Calculated properties

Calculations on Ba2Pd4InSn3 (space group #115) with GGA-PBEsol yield a density of states N(E) averaged over approximately EF ± 0.4 eV of 0.597 states/eV per atom.
With HSE, we obtain for Ag5Cu3 (space group P4/mmm) a density of states N(E) averaged over approximately EF ± 0.4 eV of 0.244 states/eV per atom.
With HSE, we obtain for a (100) film of Fr2SnI4 (about 12 Å thick (on the ordered crystal's own axes), with Br for the outermost I) a conduction band minimum below the vacuum level of 2.90 eV.
With TASK, we obtain for a neutral vacant Al site (Va_{Al}) (site 3 of 3) in YSc3Al3N7 (space group #8) (supercell of 42 atoms) (remark: doubtful: the moment doesn't fit the electron count, so bands are partly filled on this k-mesh) a M_tot per cell of 2.007 μB and a largest local magnetic moment (spin contribution) of 0.530 μB.
With r²SCAN+SOC, we obtain for the (11-20) surface of LaPt2PdSi2 (space group #164) (thickness t = 10.5 Å) a workfunction of 4.21 eV.
Calculations on W substituting for Ti (site 2 of 2) in Ti4SnC2P (space group P-6m2) (1 in 16) with rev-vdW-DF2 (remark: doubtful: it includes the strain energy of another functional's geometry) yield a substitution energy E_sub of 1.52 eV.
With r²SCAN, we obtain for In substituting for Mg in MgRhPdZn (space group F-43m) (1 in 8) (remark: doubtful) a density of states N(E) averaged over approximately EF ± 0.4 eV of 0.240 states/eV per atom.
With GGA-PBEsol, we obtain for Sc5Fe (space group #12) a bulk modulus K of 65 GPa.
With MACE-MPA-0 (machine-learned potential), we obtain for the (110) surface of Y2Nb2C3 (space group #12) (thickness t = 9.7 Å) an E_surf of 1.81 J m-2.
With r²SCAN+D3(BJ)-ATM, we obtain for S substituting for N (S_{N}) (next to 1 Mg and 3 Sc) in MgSc6SnN8 (space group #111) (site fraction 1/16) (remark: doubtful: it includes the strain energy of another functional's geometry) a substitution energy E_sub of 0.47 eV.
With optB88-vdW, we obtain for a two-dimensional crystal of HfSn3S5Se3 (space group #6) (number of layers: 1) a conduction band minimum below the vacuum level of 5.94 eV.
Calculations on a neutral In-on-Sn antisite defect (In_{Sn}) in AgInSn (space group #10) (vs. pure elements, 24 atoms/cell) with GGA-PBEsol yield an E_form of -0.05 eV.